{"compound": "intermediate in the gas-phase exchange of ligands between MoF6 and BCl3 to give MoClF5 and BCl2F", "system": "spin singlet, original and newly formed bonds coexisting", "method": "PW6B95-D3(BJ)//ωB97X-D3(BJ)", "remark": "not checked against measurements", "H(298 K) − ΣH(free reactants, 298 K) [kJ mol⁻¹]": 37.0}
{"compound": "entrance-channel complex of the gas-phase HfF4 + CH3OH → Hf(CH3O)F3 + HF protolysis", "system": "in the singlet electronic state", "method": "PBE0-D3(BJ)//ωB97X-D3(BJ)", "remark": "not checked against measurements", "H(298 K) − ΣH(free reactants, 298 K) [kJ mol⁻¹]": -80.3}